Relaxed structures from a DFT study of an O vacancy near the interface of amorphous Al2O3 on SnO(001)

They can include metastable forms and reference structures, such as a clean host or a free molecule. Learned potentials proposed many of the starting structures, and made any amorphous part.

A reaction's end (Al50HO122Sn48, charge +1), relaxed in r2SCAN+rVV10:
221
Lattice="10.7281 0 0 0 10.7281 0 0 0 28.4067" pbc="T T T"
Sn 1.775 2.028 1.728
Sn 7.111 1.96 1.687
Sn 4.551 4.618 1.68
Sn 9.971 4.724 1.657
Sn 7.164 7.368 1.659
Sn 9.712 10.116 1.678
Sn 1.833 7.441 1.855
Sn 4.305 9.996 1.888
O 8.574 3.358 2.713
O 0.325 0.737 2.838
O 5.93 5.95 2.828
O 3.242 6.029 2.805
O 8.614 6.046 2.79
O 5.72 8.628 2.841
O 0.356 8.796 2.825
O 5.676 0.584 2.854
O 3.21 3.338 2.909
O 5.888 3.264 2.933
O 0.516 3.42 2.943
O 0.578 6.11 2.914
O 8.411 8.73 2.882
O 2.987 0.663 2.989
O 8.348 0.697 2.96
O 3.038 8.684 3.151
Sn 9.793 2.061 3.999
Sn 1.884 4.698 4.038
Sn 7.272 4.655 3.951
Sn 9.82 7.403 3.992
Sn 7.069 10.024 4.031
Sn 4.465 1.989 4.065
Sn 4.536 7.267 4.054
Sn 1.617 10.107 4.095
Sn 1.8 1.932 6.528
Sn 7.159 1.906 6.52
Sn 4.59 4.577 6.525
Sn 9.954 4.615 6.512
Sn 1.841 7.297 6.525
Sn 7.205 7.276 6.519
Sn 4.404 9.941 6.529
Sn 9.764 9.974 6.525
O 5.742 0.545 7.636
O 0.381 0.595 7.636
O 8.591 3.257 7.612
O 3.257 5.932 7.635
O 8.62 5.943 7.649
O 0.407 8.641 7.628
O 5.777 8.594 7.633
O 3.057 0.567 7.707
O 8.419 0.58 7.731
O 3.225 3.248 7.654
O 5.907 3.229 7.743
O 0.535 3.278 7.731
O 5.944 5.911 7.699
O 0.582 5.96 7.706
O 8.462 8.619 7.737
O 3.101 8.61 7.768
Sn 4.486 1.889 8.82
Sn 9.845 1.921 8.803
Sn 1.911 4.604 8.812
Sn 7.281 4.582 8.806
Sn 4.528 7.253 8.815
Sn 9.889 7.281 8.814
Sn 7.086 9.946 8.819
Sn 1.723 9.963 8.817
Sn 1.828 1.795 11.273
Sn 7.179 1.819 11.329
Sn 10.002 4.445 11.257
Sn 4.68 4.515 11.286
Sn 1.948 7.209 11.3
Sn 7.183 7.219 11.309
Sn 9.765 9.912 11.292
Sn 4.409 9.867 11.372
O 3.304 3.141 12.343
O 0.366 0.498 12.37
O 8.641 3.152 12.405
O 3.335 5.844 12.406
O 8.69 5.834 12.364
O 0.41 8.524 12.377
O 3.051 0.496 12.55
O 5.736 0.495 12.476
O 8.404 0.453 12.525
O 0.602 3.154 12.502
O 0.66 5.845 12.453
O 6.019 5.849 12.503
O 5.802 8.549 12.47
O 5.955 3.171 12.565
O 3.107 8.524 12.63
O 8.483 8.49 12.607
Sn 9.935 7.152 13.375
Sn 2.016 4.451 13.53
Sn 4.499 1.848 13.625
Sn 9.89 1.832 13.633
Sn 7.336 4.501 13.628
Sn 4.559 7.164 13.693
Sn 1.705 9.903 13.662
Sn 7.091 9.884 13.666
O 10.515 4.521 15.644
Al 10.439 6.465 15.887
O 1.542 6.194 16.139
O 3.064 8.816 16.393
Al 1.429 4.414 16.547
O 0.093 8.165 16.66
H 4.229 1.45 16.753
O 8.948 6.024 16.911
Al 1.888 7.709 16.94
Al 9.545 4.358 17.103
O 3.553 0.929 17.217
O 8.848 0.023 17.29
O 0.551 1.484 17.31
Al 3.842 9.857 17.496
O 8.619 2.946 17.555
Al 9.836 9.263 17.613
Al 2.117 2.112 17.672
O 5.692 3.924 17.748
Al 9.667 1.485 17.861
O 8.259 8.521 17.953
O 5.596 9.458 17.966
O 0.275 4.674 18.097
Al 7.306 10.21 18.161
Al 6.968 2.94 18.379
Al 8.33 6.823 18.351
O 4.238 6.897 18.433
O 6.655 1.214 18.68
O 1.675 7.202 18.665
O 6.697 6.59 18.82
Al 5.539 7.918 18.926
O 2.819 9.717 18.939
Al 5.773 5.071 19.06
O 10.636 9.44 19.21
Al 0.477 5.941 19.359
O 2.316 1.933 19.53
O 9.531 1.248 19.586
O 9.431 6.22 19.58
Al 3.224 6.261 19.672
O 7.133 4.074 19.788
Al 1.486 8.639 19.892
O 7.643 10.116 19.951
Al 2.887 0.3 20.109
O 1.919 5.06 20.134
O 4.567 5.23 20.386
Al 6.407 0.771 20.466
Al 9.48 10.094 20.451
O 4.521 0.595 20.694
Al 2.118 3.338 20.696
O 5.673 8.406 20.667
O 0.518 7.3 20.792
O 2.983 7.462 20.996
Al 9.968 2.036 21.051
O 1.835 9.983 21.152
O 8.908 8.483 21.314
O 6.249 2.31 21.383
Al 9.392 6.697 21.359
O 0.605 3.034 21.473
Al 7.199 9.01 21.534
Al 7.259 3.897 21.581
O 3.569 3.197 21.712
O 10.047 0.413 21.814
O 8.859 3.164 21.823
O 7.838 5.815 21.884
Al 4.456 7.952 21.903
Al 4.642 1.845 21.988
Al 1.449 6.443 22.087
O 6.836 10.691 22.097
Al 4.321 4.871 22.193
O 10.563 5.574 22.325
O 4.961 6.507 22.708
Al 2.07 9.447 22.812
Al 10.102 3.909 22.937
O 2.616 5.301 22.864
O 5.984 4.324 22.976
O 3.84 9.234 22.965
Al 6.701 6.352 23.141
O 6.857 8.245 23.088
O 1.464 7.828 23.258
Al 10.488 0.584 23.538
Al 7.36 0.614 23.619
O 4.37 1.108 23.554
O 10.531 2.314 23.872
O 1.345 10.621 23.852
O 7.259 2.28 24.103
O 8.928 10.694 24.112
O 9.083 4.396 24.331
Al 4.645 9.976 24.378
O 3.971 3.675 24.618
Al 2.634 4.831 24.609
Al 5.831 3.357 24.672
O 7.12 6.626 24.841
O 6.39 10.402 24.82
Al 6.904 8.439 24.907
Al 1.416 7.437 24.975
Al 3.708 1.832 25.105
O 1.039 4.313 25.154
O 5.107 8.4 25.249
Al 8.347 2.981 25.435
O 2.866 6.432 25.407
O 10.63 6.722 25.464
Al 0.47 2.554 25.553
O 3.578 10.626 25.64
O 2.072 1.849 25.709
Al 10.046 5.03 25.697
Al 1.66 0.009 25.837
O 1.404 8.917 25.822
O 10.664 0.605 25.943
O 5.271 2.045 25.888
O 6.949 4.029 25.891
Al 9.07 10.601 25.906
O 8.441 8.864 26.016
Al 4.29 7.21 26.306
Al 6.295 0.751 26.435
O 7.998 1.2 26.396
O 9.831 3.319 26.428
Al 7.032 5.709 26.353
Al 9.555 7.55 26.684
O 8.738 5.967 26.856
O 5.514 6.22 26.988
O 3.398 8.247 27.432
Al 3.86 10.001 27.428
Al 1.573 8.687 27.628
O 5.514 10.491 27.577
O 2.099 10.413 27.695
O 10.646 8.153 27.886

A reaction's end (Al50HO122Sn48, charge +1), relaxed in HSE06+D3(BJ):
221
Lattice="10.7281 0 0 0 10.7281 0 0 0 28.4067" pbc="T T T"
Sn 7.085 1.929 1.745
Sn 4.532 4.602 1.728
Sn 9.931 4.692 1.714
Sn 7.154 7.333 1.717
Sn 9.689 10.085 1.74
Sn 1.735 2.014 1.775
Sn 1.815 7.441 1.877
Sn 4.289 9.982 1.909
O 8.537 3.322 2.775
O 3.226 6.028 2.83
O 5.642 0.556 2.906
O 0.291 0.722 2.887
O 3.177 3.331 2.943
O 5.915 5.922 2.88
O 8.6 6.007 2.862
O 0.568 6.102 2.926
O 5.701 8.604 2.863
O 8.396 8.692 2.942
O 0.344 8.778 2.873
O 2.957 0.65 3.007
O 8.318 0.658 3.011
O 5.855 3.236 2.978
O 0.48 3.406 2.998
O 3.025 8.681 3.17
Sn 9.763 2.033 4.048
Sn 7.239 4.623 4.004
Sn 9.815 7.374 4.033
Sn 4.428 1.968 4.094
Sn 1.859 4.694 4.061
Sn 4.51 7.258 4.076
Sn 7.039 9.99 4.069
Sn 1.607 10.089 4.123
Sn 9.914 4.599 6.545
Sn 1.758 1.915 6.56
Sn 7.118 1.895 6.552
Sn 4.549 4.566 6.556
Sn 1.816 7.279 6.556
Sn 7.18 7.263 6.551
Sn 4.376 9.93 6.561
Sn 9.739 9.958 6.555
O 8.543 3.245 7.642
O 5.703 0.535 7.671
O 0.344 0.576 7.672
O 3.017 0.552 7.731
O 8.383 0.567 7.746
O 3.179 3.232 7.676
O 0.554 5.942 7.727
O 3.228 5.916 7.674
O 5.914 5.901 7.718
O 8.591 5.928 7.684
O 0.386 8.623 7.651
O 5.755 8.584 7.657
O 5.861 3.219 7.767
O 0.488 3.258 7.756
O 3.079 8.594 7.792
O 8.44 8.606 7.762
Sn 4.443 1.878 8.837
Sn 9.803 1.904 8.819
Sn 1.87 4.583 8.832
Sn 7.238 4.57 8.823
Sn 4.503 7.242 8.832
Sn 9.864 7.266 8.83
Sn 1.697 9.942 8.833
Sn 7.059 9.934 8.833
Sn 1.788 1.76 11.297
Sn 7.118 1.822 11.326
Sn 9.949 4.428 11.274
Sn 4.612 4.499 11.328
Sn 1.926 7.159 11.343
Sn 7.141 7.221 11.305
Sn 9.742 9.901 11.283
Sn 4.388 9.856 11.381
O 0.326 0.464 12.395
O 3.222 3.118 12.385
O 8.585 3.151 12.409
O 8.655 5.841 12.366
O 0.398 8.479 12.359
O 5.702 0.495 12.479
O 8.368 0.457 12.49
O 0.546 3.125 12.51
O 0.626 5.801 12.504
O 3.275 5.778 12.522
O 5.973 5.859 12.49
O 5.791 8.554 12.474
O 3.012 0.453 12.558
O 5.895 3.18 12.564
O 3.099 8.482 12.632
O 8.473 8.499 12.587
Sn 9.894 7.154 13.355
Sn 1.942 4.394 13.539
Sn 9.823 1.805 13.622
Sn 7.28 4.502 13.623
Sn 4.46 1.823 13.668
Sn 4.547 7.165 13.72
Sn 1.688 9.864 13.66
Sn 7.073 9.89 13.652
O 10.405 4.579 15.589
Al 10.382 6.562 15.868
O 1.491 6.247 16.051
Al 1.295 4.498 16.391
O 3.131 8.755 16.422
O 0.112 8.218 16.661
O 8.947 6.096 16.923
Al 1.89 7.72 16.919
H 2.541 3.525 17.017
Al 9.52 4.423 17.106
O 0.532 1.906 17.235
O 8.926 0.088 17.299
O 3.417 0.842 17.258
Al 3.841 9.915 17.475
O 8.598 3.027 17.586
Al 9.872 9.313 17.63
Al 2.184 1.912 17.728
O 5.703 4.035 17.729
Al 9.683 1.596 17.854
O 0.335 4.721 17.991
O 8.307 8.582 17.953
O 5.635 9.481 17.969
Al 7.338 10.263 18.166
Al 6.923 3.011 18.386
Al 8.373 6.891 18.379
O 4.376 6.75 18.483
O 1.748 7.168 18.635
O 6.71 1.265 18.701
O 6.767 6.674 18.888
Al 5.556 7.96 18.931
Al 5.743 5.191 19.035
O 2.924 9.595 18.998
O 10.708 9.454 19.202
Al 0.532 5.936 19.321
O 9.649 1.267 19.561
O 2.306 1.903 19.56
O 9.489 6.203 19.553
Al 3.257 6.224 19.691
O 7.087 4.129 19.791
Al 1.569 8.613 19.893
O 7.698 10.156 19.951
Al 2.957 0.259 20.078
O 1.942 5.016 20.085
O 4.574 5.205 20.425
Al 9.534 10.096 20.436
Al 6.443 0.795 20.466
O 4.562 0.612 20.682
Al 2.137 3.321 20.718
O 5.687 8.44 20.671
O 0.567 7.286 20.755
O 3.011 7.447 20.987
Al 9.997 2.04 21.051
O 1.876 9.982 21.141
Al 9.42 6.689 21.331
O 8.937 8.476 21.269
O 6.276 2.318 21.394
O 0.616 3.054 21.483
Al 7.232 9.025 21.515
Al 7.267 3.918 21.558
O 3.579 3.184 21.73
O 10.065 0.418 21.804
O 8.874 3.179 21.783
O 7.873 5.824 21.876
Al 4.483 7.953 21.896
Al 4.669 1.847 21.977
Al 1.468 6.451 22.08
O 6.858 10.697 22.085
Al 4.347 4.869 22.202
O 10.587 5.588 22.304
O 4.991 6.514 22.704
O 2.635 5.309 22.85
Al 2.097 9.454 22.796
Al 10.118 3.918 22.899
O 6.011 4.336 22.97
O 3.861 9.23 22.957
Al 6.731 6.366 23.118
O 6.897 8.254 23.066
O 1.487 7.836 23.238
Al 10.503 0.588 23.532
O 4.4 1.104 23.537
Al 7.373 0.626 23.602
O 10.537 2.32 23.844
O 1.361 10.623 23.826
O 7.283 2.287 24.09
O 8.938 10.702 24.084
O 9.113 4.404 24.3
Al 4.67 9.986 24.357
O 3.995 3.682 24.592
Al 2.659 4.838 24.591
Al 5.857 3.364 24.65
O 7.143 6.641 24.816
O 6.411 10.409 24.804
Al 6.93 8.449 24.879
Al 1.45 7.441 24.952
Al 3.732 1.837 25.075
O 1.067 4.317 25.131
O 5.136 8.416 25.236
Al 8.373 2.998 25.4
O 2.897 6.437 25.387
O 10.666 6.725 25.435
Al 0.492 2.565 25.509
O 3.599 10.635 25.612
O 2.09 1.852 25.667
Al 10.074 5.036 25.661
Al 1.68 0.016 25.798
O 1.44 8.922 25.791
O 10.678 0.603 25.893
O 5.29 2.058 25.862
O 6.976 4.042 25.862
Al 9.08 10.609 25.87
O 8.471 8.87 25.985
Al 7.06 5.723 26.32
Al 4.32 7.222 26.287
Al 6.307 0.761 26.412
O 8.013 1.196 26.383
O 9.857 3.325 26.391
Al 9.591 7.558 26.644
O 8.768 5.98 26.817
O 5.546 6.234 26.961
O 3.418 8.255 27.414
Al 3.873 10.011 27.392
Al 1.596 8.701 27.593
O 5.51 10.527 27.564
O 2.119 10.423 27.661
O 10.679 8.158 27.845

A reaction's end (Al50HO122Sn48, charge +1), relaxed in HSE06+D3(BJ):
221
Lattice="10.7281 0 0 0 10.7281 0 0 0 28.4067" pbc="T T T"
Sn 7.129 1.933 1.729
Sn 4.573 4.616 1.712
Sn 9.977 4.705 1.697
Sn 7.179 7.343 1.703
Sn 9.718 10.095 1.727
Sn 1.781 2.029 1.762
Sn 1.838 7.46 1.877
Sn 4.315 9.994 1.9
O 8.59 3.329 2.756
O 3.258 6.048 2.808
O 8.633 6.014 2.84
O 5.679 0.564 2.893
O 0.332 0.738 2.865
O 3.229 3.352 2.937
O 5.948 5.93 2.876
O 0.599 6.117 2.927
O 5.722 8.612 2.854
O 8.416 8.697 2.929
O 0.363 8.796 2.878
O 2.995 0.672 3.009
O 8.355 0.666 3.008
O 5.907 3.244 2.961
O 0.532 3.421 2.987
O 3.043 8.697 3.172
Sn 9.807 2.045 4.03
Sn 7.284 4.63 3.985
Sn 1.903 4.709 4.048
Sn 9.838 7.383 4.022
Sn 4.474 1.983 4.081
Sn 4.539 7.269 4.064
Sn 7.069 9.998 4.057
Sn 1.636 10.111 4.115
Sn 1.809 1.937 6.537
Sn 7.169 1.892 6.53
Sn 4.601 4.584 6.532
Sn 9.966 4.601 6.519
Sn 1.856 7.302 6.531
Sn 7.218 7.264 6.53
Sn 4.416 9.947 6.54
Sn 9.774 9.96 6.535
O 0.387 0.59 7.635
O 8.601 3.237 7.617
O 3.275 5.945 7.642
O 0.419 8.638 7.641
O 5.789 8.591 7.631
O 5.747 0.54 7.657
O 3.062 0.581 7.715
O 8.427 0.559 7.737
O 5.919 3.225 7.738
O 0.546 3.273 7.744
O 3.235 3.262 7.658
O 5.961 5.908 7.713
O 8.637 5.921 7.657
O 0.6 5.956 7.698
O 8.474 8.597 7.747
O 3.113 8.622 7.774
Sn 4.495 1.896 8.813
Sn 9.854 1.905 8.795
Sn 1.922 4.609 8.803
Sn 7.293 4.569 8.797
Sn 4.543 7.26 8.81
Sn 9.904 7.266 8.808
Sn 7.098 9.931 8.817
Sn 1.734 9.965 8.808
Sn 1.831 1.765 11.234
Sn 9.971 4.432 11.209
Sn 7.175 1.796 11.307
Sn 4.714 4.535 11.253
Sn 7.207 7.231 11.316
Sn 1.951 7.258 11.287
Sn 9.777 9.878 11.301
Sn 4.436 9.891 11.367
O 0.373 0.488 12.344
O 3.297 3.179 12.292
O 8.645 3.125 12.362
O 0.611 3.157 12.44
O 0.68 5.842 12.408
O 8.72 5.811 12.362
O 3.339 5.851 12.398
O 0.424 8.502 12.406
O 8.414 0.428 12.507
O 3.056 0.516 12.531
O 5.746 0.505 12.485
O 5.964 3.19 12.506
O 6.036 5.862 12.489
O 5.824 8.563 12.457
O 3.128 8.545 12.618
O 8.506 8.454 12.641
Sn 2.017 4.463 13.354
Sn 9.955 7.118 13.39
Sn 9.889 1.813 13.586
Sn 4.499 1.874 13.627
Sn 7.34 4.486 13.593
Sn 4.576 7.189 13.681
Sn 1.74 9.916 13.666
Sn 7.105 9.884 13.669
O 10.589 4.504 15.732
Al 10.48 6.438 15.935
Al 1.675 4.355 16.07
O 1.576 6.18 16.132
O 3.095 8.752 16.426
O 0.115 8.136 16.69
O 9.024 5.973 16.978
Al 1.912 7.675 16.983
Al 9.556 4.281 17.12
O 8.87 0.007 17.305
O 3.385 0.855 17.303
O 0.465 1.783 17.338
O 8.541 2.934 17.537
Al 3.788 9.923 17.481
Al 2.168 2.032 17.634
Al 9.838 9.235 17.639
O 5.66 3.99 17.729
Al 9.609 1.5 17.889
O 8.261 8.506 17.917
O 5.585 9.451 17.966
Al 7.287 10.201 18.162
H 0.83 3.976 18.264
Al 6.886 2.966 18.371
O 0.05 4.533 18.445
Al 8.325 6.822 18.363
O 4.282 6.762 18.477
O 6.671 1.224 18.694
O 1.667 7.144 18.696
O 6.698 6.625 18.83
Al 5.502 7.927 18.922
Al 5.703 5.138 19.037
O 2.862 9.584 18.995
O 10.641 9.433 19.224
Al 0.45 5.998 19.506
O 9.52 1.231 19.605
O 2.272 1.95 19.553
O 9.42 6.307 19.623
Al 3.209 6.219 19.713
O 7.067 4.101 19.779
Al 1.518 8.64 19.916
O 7.633 10.096 19.945
Al 2.904 0.298 20.025
O 1.894 5.034 20.156
O 4.54 5.196 20.429
Al 6.394 0.776 20.454
Al 9.475 10.099 20.457
O 4.515 0.605 20.67
Al 2.099 3.313 20.743
O 5.649 8.399 20.668
O 0.53 7.337 20.834
O 2.975 7.436 21.02
Al 9.948 2.036 21.061
O 1.849 10.01 21.142
O 8.895 8.507 21.349
O 6.232 2.308 21.384
Al 9.347 6.729 21.4
O 0.57 3.048 21.503
Al 7.176 9.018 21.521
Al 7.224 3.901 21.556
O 10.04 0.419 21.821
O 3.542 3.181 21.756
O 8.832 3.18 21.799
O 7.819 5.83 21.896
Al 4.452 7.944 21.912
Al 4.627 1.832 21.973
Al 1.451 6.466 22.122
O 6.827 10.699 22.082
Al 4.304 4.858 22.215
O 10.55 5.595 22.304
O 4.939 6.499 22.727
Al 2.075 9.47 22.794
Al 10.086 3.917 22.902
O 2.596 5.303 22.884
O 5.974 4.325 22.974
O 3.837 9.233 22.963
Al 6.675 6.359 23.135
O 6.818 8.254 23.074
O 1.475 7.851 23.271
Al 10.478 0.591 23.54
O 4.371 1.103 23.544
Al 7.348 0.623 23.601
O 1.335 10.626 23.842
O 10.502 2.322 23.866
O 7.257 2.284 24.094
O 8.912 10.702 24.094
O 9.093 4.411 24.31
Al 4.642 9.988 24.361
O 3.967 3.682 24.612
Al 2.631 4.838 24.621
Al 5.828 3.359 24.654
O 7.114 6.645 24.824
O 6.385 10.408 24.806
Al 6.896 8.451 24.888
Al 1.431 7.449 24.978
Al 3.703 1.838 25.082
O 1.043 4.316 25.167
O 5.106 8.421 25.256
Al 8.35 3.001 25.399
O 2.872 6.438 25.416
O 10.644 6.727 25.45
Al 0.462 2.563 25.529
O 3.571 10.635 25.619
O 2.063 1.851 25.68
Al 10.053 5.037 25.676
Al 1.652 0.018 25.809
O 1.409 8.928 25.818
O 10.652 0.604 25.915
O 5.264 2.055 25.867
O 6.949 4.044 25.862
Al 9.053 10.61 25.878
O 8.445 8.87 25.995
Al 7.036 5.723 26.327
Al 4.297 7.223 26.305
Al 6.284 0.76 26.412
O 7.986 1.196 26.391
O 9.822 3.326 26.406
Al 9.567 7.56 26.656
O 8.743 5.981 26.828
O 5.527 6.237 26.979
O 3.396 8.258 27.431
Al 3.851 10.012 27.39
Al 1.572 8.707 27.615
O 5.488 10.53 27.57
O 2.102 10.428 27.68
O 10.655 8.153 27.866
